DFT results

We ran transition-state theory on rev-vdW-DF2//r2SCAN+rVV10 on the reaction O-H* + MoF6 → O-MoF5* + HF (with that O pulled off the surface in the product's settled form) on amorphous InGaZnO4 with 6.9 OH per 100 Å² of surface (1.16 nm² cell, gas at 10 Pa) (remark: this method missed its lab check on sticking probabilities; a lower, reacted state exists; includes a rearrangement of the surface; one patch of a glass that a learned potential made; other bonds change too; the slab has a lower form; with estimated vibrations) and found that its Arrhenius activation energy of the reaction from the adsorbed state at 250 °C is 0.95 eV and its log10 of the first-order rate constant for reaction of the adsorbed species, in s⁻¹, at 250 °C is 4.3.
We ran optB88-vdW//r2SCAN+rVV10 on the reaction Ge-H* + MoCl5 → Ge-MoCl4* + HCl on Ge(100)-(2×1):H with one H per dimer atom (1.28 nm² cell) (remark: r2SCAN+rVV10 missed its lab check on barriers) and found that its transition-state energy relative to the separated reactants is -0.50 eV.
When the reaction [C12H28NSi]* + HfCp(NMe2)3 → NMe2* + [C12H28NSi]Hf(C5H5)(NMe2)2* (HfCp(NMe2)3 = (cyclopentadienyl)tris(dimethylamido)hafnium) at a full inhibitor layer of (dimethylamino)dimethyl(octyl)silane (bound by SiMe2(nOct)(NMe2) → SiC12H28N* + ½ H2; 1.3 per nm²) on pristine Cu(111) (1.48 nm² cell, gas at 10 Pa) is calculated with transition-state theory on rev-vdW-DF2//r2SCAN+rVV10 (remark: not checked against measurements; the product can fall back, so it assumes a further step that takes 1 s; with estimated vibrations), the log10 of the net turnover frequency in s⁻¹ at 150 °C, neglecting competing reactions is -25.5, the log10 of the net turnover frequency in s⁻¹ at 250 °C, neglecting competing reactions is -22.6 and the log10 of the net turnover frequency in s⁻¹ at 350 °C, neglecting competing reactions is -21.4.
When the reaction O-H* + LaCp3 → O-La(C5H5)2* + CpH (LaCp3 = tris(cyclopentadienyl)lanthanum) at a full inhibitor layer of aniline (bound by aniline + OH* → C6H6N* + H2O; 4.2 per nm²) on amorphous HfO2 with 6.7 OH per 100 Å² of surface (1.19 nm² cell) is calculated with ωB97M-V//r2SCAN+rVV10 (remark: not checked against measurements; a surface atom is drawn up, over an unknown barrier; an unconfirmed saddle; one patch of a glass that a learned potential made), the transition-state energy relative to the separated reactants is 2.10 eV, the surface reaction barrier starting from the adsorbed state is 3.24 eV and the transition-state energy difference between the inhibited and uninhibited surfaces (inhibited − uninhibited, each at its best site) is 3.22 eV.
We ran transition-state theory on rev-vdW-DF2//r2SCAN+rVV10 on the reaction O-H* + Ru(EtCp)(dmpd) → O-Ru(dmpd)* + EtCpH (Ru(EtCp)(dmpd) = (2,4-dimethylpentadienyl)(ethylcyclopentadienyl)ruthenium) on amorphous Ta2O5 with 4.7 OH per nm² (1.27 nm² cell, gas at 10 Pa) (remark: this method missed its lab check on sticking probabilities; one patch of a glass that a learned potential made; the saddle may be that of another motion; the slab has a lower form) and found that its log10 of the first-order rate constant for reaction of the adsorbed species, in s⁻¹, at 250 °C is -0.2.
We ran transition-state theory on optB88-vdW//r2SCAN+rVV10 on the reaction [C5H14NSi]* + AlEt3 → Et* + [C5H14NSi]AlEt2* (AlEt3 = triethylaluminium) at a full inhibitor layer of (dimethylamino)trimethylsilane (bound by SiMe3(NMe2) → SiC5H14N* + ½ H2; 2.0 per nm²) on pristine W(110) (1.48 nm² cell, gas at 10 Pa) (remark: not checked against measurements; the product can fall back, so it assumes a further step that takes 1 s; with estimated vibrations) and found that its log10 of the net turnover frequency in s⁻¹ at 150 °C, neglecting competing reactions is -17.7.
We ran transition-state theory on rev-vdW-DF2//r2SCAN+rVV10 on tetrakis(dimethylamido)hafnium adsorbed on a full inhibitor layer of butyltrihydroxysilane (bound by Si(nBu)(OH)3 → SiC4H11O3* + ½ H2; 5.1 per nm²), less one molecule per cell, on pristine Ru(0001) (1.57 nm² cell, gas at 10 Pa) (remark: not checked against measurements; the reference layer relaxed to a lower form; with estimated vibrations) and found that its lg θ_eq for molecular adsorption at 250 °C, with no reactions considered is -11.0.
We ran transition-state theory on r2SCAN+rVV10 on the reaction Ru(tmm)(CO)3 → Ru(tmm)(CO)2* + CO (Ru(tmm)(CO)3 = tricarbonyl(trimethylenemethane)ruthenium) at a full inhibitor layer of (dimethylamino)dimethyl(octyl)silane (bound by SiMe2(nOct)(NMe2) + H* → SiC10H23* + C2H7N; 2.8 per nm²), less one molecule per cell, on amorphous SiO2 with 4.1 OH per 100 Å² of surface (1.45 nm² cell, gas at 10 Pa) (remark: not checked against measurements; an unconfirmed saddle; one patch of a glass that a learned potential made; the reference layer relaxed to a lower form; the separated products may be too high; the slab has a lower form; with estimated vibrations) and found that its log10 of the net turnover frequency in s⁻¹ at 150 °C, neglecting competing reactions is -16.5, its log10 of the net turnover frequency in s⁻¹ at 250 °C, neglecting competing reactions is -13.7 and its log10 of the net turnover frequency in s⁻¹ at 350 °C, neglecting competing reactions is -11.8.
When the reaction O-H* + Mo(NtBu)2(NMe2)2 → O-Mo(NtBu)(NHtBu)(NMe2)2* (Mo(NtBu)2(NMe2)2 = bis(tert-butylimido)bis(dimethylamido)molybdenum) on disordered RuO2 on Ru(0001) with an OH density of 3.8 nm⁻² (ruthenium native-oxide model) (1.57 nm² cell, gas at 10 Pa) is calculated with transition-state theory on r2SCAN+rVV10 (remark: this method missed its lab check on sticking probabilities; a structure isn't fully relaxed; includes a change of the surface's moments; its electronic state is in doubt; one patch of a glass that a learned potential made; with estimated vibrations), the log10(A / s⁻¹) for the reaction from the adsorbed state at 250 °C is 12.8 and the log10 of the first-order rate constant for reaction of the adsorbed species, in s⁻¹, at 250 °C is 2.0.
We ran transition-state theory on r2SCAN+rVV10 on the reaction Ru(C5H5)* + H2 → RuH(C5H5)* + H* (with that H on an atom that held the fragment) on a-Al2O3 with 7.2 OH nm⁻², bearing O-Ru(C5H5)* from O-H* + RuCp2 → O-Ru(C5H5)* + CpH (1.11 nm² cell, gas at 10 Pa) (remark: not checked against measurements; one patch of a glass that a learned potential made; the slab has a lower form) and found that its decadic logarithm of the reverse reaction rate constant, k in s⁻¹, at 250 °C is 7.8.
We ran transition-state theory on optB88-vdW//r2SCAN+rVV10 on the reaction MoO2Cl2 → MoOCl2* + O* at a full inhibitor layer of (dimethylamino)trimethylsilane (bound by SiMe3(NMe2) → SiC5H14N* + ½ H2; 2.0 per nm²) on pristine Rh(111) (0.99 nm² cell, gas at 10 Pa) (remark: not checked against measurements; its electronic state is in doubt; r2SCAN+rVV10's magnetism here may be an artefact; the inhibitors move aside, over an unknown barrier; with estimated vibrations) and found that its log10 of the first-order rate constant for reaction of the adsorbed species, in s⁻¹, at 400 °C is 3.0.
We ran transition-state theory on r2SCAN+rVV10 on the reaction MoOCl4 → MoCl4* + O* on bare (110) face of NiAl (0.92 nm² cell, gas at 10 Pa) (remark: this method missed its lab check on sticking probabilities; a higher saddle may lie on the way) and found that its Arrhenius activation energy of the reaction from the adsorbed state at 250 °C is 0.25 eV, its log10(A / s⁻¹) for the reaction from the adsorbed state at 250 °C is 12.5, its log10 of the first-order rate constant for reaction of the adsorbed species, in s⁻¹, at 250 °C is 10.0, its decadic logarithm of the reverse reaction rate constant, k in s⁻¹, at 250 °C is 6.5 and its log10 of the forward rate per site in s⁻¹ at 250 °C, ignoring the reverse reaction is 4.2.
We ran transition-state theory on r2SCAN+rVV10 on the reaction Ru(acac)(CO)2* + H2 → RuH(CO)2* + Hacac on amorphous WO3 with 4.1 OH per nm² (a model of tungsten's native oxide), carrying the product of O-H* + Ru(acac)2(CO)2 → O-Ru(acac)(CO)2* + Hacac (1.46 nm² cell, gas at 10 Pa) (remark: not checked against measurements; a lower path may exist; one patch of a glass that a learned potential made; the precursor's own reaction is doubtful) and found that its Arrhenius activation energy of the reaction from the adsorbed state at 250 °C is 1.45 eV, its log10(A / s⁻¹) for the reaction from the adsorbed state at 250 °C is 10.7, its log10 of the first-order rate constant for reaction of the adsorbed species, in s⁻¹, at 250 °C is -3.3, its decadic logarithm of the reverse reaction rate constant, k in s⁻¹, at 250 °C is 1.7 and its log10 of the probability of reaction per gas-surface collision at 250 °C is -16.9.
When the reaction C2H5O* + H2O → EtOH + OH* at a full inhibitor layer of ethanol (bound by EtOH → C2H5O* + ½ H2; 5.4 per nm²) on pristine Co(0001) (1.47 nm² cell) is calculated with r2SCAN+rVV10 (remark: this method missed its lab check on layers' densities and losses; includes a rearrangement of the surface; the top comes before the co-reactant splits), the surface reaction barrier starting from the adsorbed state is 0.22 eV.
We ran transition-state theory on r2SCAN+rVV10 on tris(cyclopentadienyl)lanthanum adsorbed on a full inhibitor layer of butanethiol (bound by BuSH → C4H9S* + ½ H2; 5.6 per nm²), less one molecule per cell, on bare (100) face of TiN (1.78 nm² cell) (remark: not checked against measurements; the reference layer relaxed to a lower form; with estimated vibrations) and found that its Arrhenius E_a for molecular desorption at 250 °C is 0.90 eV, its log10 of the prefactor of molecular desorption in s⁻¹ at 250 °C is 18.0, its log10 k_des (k_des in s⁻¹) for desorption of the intact molecule at 150 °C is 7.2, its log10 k_des (k_des in s⁻¹) for desorption of the intact molecule at 250 °C is 9.3 and its log10 k_des (k_des in s⁻¹) for desorption of the intact molecule at 350 °C is 10.7.
When the reaction Ru(EtCp)2 → Ru(EtCp)* + EtCp* (Ru(EtCp)2 = bis(ethylcyclopentadienyl)ruthenium) at a full inhibitor layer of aniline (bound by aniline + OH* → C6H6N* + H2O; 4.9 per nm²) on hydroxylated (0001) surface of wurtzite ZnO with 5.6 bridging OH groups per nm² (1.44 nm² cell, gas at 10 Pa) is calculated with transition-state theory on rev-vdW-DF2//r2SCAN+rVV10 (remark: not checked against measurements; from a constrained structure, not a true saddle; the polar slab has an unscreened field; with estimated vibrations), the log10 of the first-order rate constant for reaction of the adsorbed species, in s⁻¹, at 250 °C is -78.5.
When the reaction Si-H* + MoCl5 → Si-Cl* + MoHCl4 on Si0.5Ge0.5(100)-(2×1) with the dangling bond of each dimer atom saturated by one H (1.22 nm² cell, gas at 10 Pa) is calculated with transition-state theory on r2SCAN+rVV10 (remark: this method missed its lab check on sticking probabilities; one random arrangement of the alloy; the saddle may be that of another motion; with estimated vibrations), the log10(A / s⁻¹) for the reaction from the adsorbed state at 250 °C is 12.3 and the log10 of the first-order rate constant for reaction of the adsorbed species, in s⁻¹, at 250 °C is 6.6.
When the reaction [C8H17O3P]H* + HfCl4 → [C8H17O3P]HfCl3* + HCl at a full inhibitor layer of octylphosphonic acid (bound by OctPO3H2 + NH2* → PC8H18O3* + NH3; 4.3 per nm²) on a-Si3N4 with 4.3 NH2/nm² and 4.3 NH/nm² (1.16 nm² cell, gas at 10 Pa) is calculated with transition-state theory on HSE06-D3(BJ)//r2SCAN+rVV10 (remark: not checked against measurements; a chelated product may be lower; from a constrained structure, not a true saddle; its edge-sharing tetrahedra may be unusually reactive; one patch of a glass that a learned potential made; the slab has a lower form; the top may be a constrained point on the way into the layer; with estimated vibrations), the log10 of the net turnover frequency in s⁻¹ at 150 °C, neglecting competing reactions is -14.3, the log10 of the net turnover frequency in s⁻¹ at 250 °C, neglecting competing reactions is -11.9 and the log10 of the net turnover frequency in s⁻¹ at 350 °C, neglecting competing reactions is -10.2.
We ran r2SCAN+rVV10 on the reaction Hf(NMe2)4 → C8H23HfN4* + H* (by C-H scission; Hf(NMe2)4 = tetrakis(dimethylamido)hafnium) at a full inhibitor layer of acetic acid (bound by AcOH → C2H3O2* + ½ H2; 7.2 per nm²) on pristine Pt(111) (1.67 nm² cell) (remark: not checked against measurements; a product has no bond to the surface, and might desorb; includes a rearrangement of the surface; the inhibitors move aside, over an unknown barrier) and found that its reaction energy from the separated reactants to the adsorbed products is -1.02 eV.
We ran transition-state theory on optB88-vdW//r2SCAN+rVV10 on RuO4 adsorbed on Si(100)-(2×1) surface with one NH2 and one H per dimer and all NH2 groups aligned on one side of the row (1.18 nm² cell) (remark: not checked against measurements; a lower, reacted state exists; an electron probably moves on adsorption) and found that its Arrhenius E_a for molecular desorption at 250 °C is 0.70 eV, its log10 k_des (k_des in s⁻¹) for desorption of the intact molecule at 150 °C is 6.3, its log10 k_des (k_des in s⁻¹) for desorption of the intact molecule at 250 °C is 7.9, its log10 k_des (k_des in s⁻¹) for desorption of the intact molecule at 350 °C is 9.0 and its log10 k_des (k_des in s⁻¹) for desorption of the intact molecule at 450 °C is 9.7.
When Mo(CO)6 adsorbed on a full inhibitor layer of iodoethane (bound by EtI → C2H5* + I*; 2.6 per nm²) on bare Mo(110) (1.54 nm² cell) is calculated with r2SCAN+rVV10 (remark: not checked against measurements; it binds more strongly between the inhibitors; the inhibitors move aside, over an unknown barrier), the molecular E_ads, negative for exothermic adsorption is -0.56 eV.
When the reaction Zr(NMe2)4 → Zr(NMe2)3* + NMe2* (Zr(NMe2)4 = tetrakis(dimethylamido)zirconium) at a full inhibitor layer of acetylacetone (enol) (bound by Hacac + OH* → C5H7O2* + H2O; 3.0 per nm²) on hydroxylated monoclinic ZrO2(-111), with 4.5 bridging OH per nm² (1.33 nm² cell) is calculated with ωB97M-V//r2SCAN+rVV10 (remark: not checked against measurements; from a constrained structure, not a true saddle), the transition-state energy relative to the separated reactants is 2.68 eV, the surface reaction barrier starting from the adsorbed state is 3.44 eV and the transition-state energy difference between the inhibited and uninhibited surfaces (inhibited − uninhibited, each at its best site) is 4.57 eV.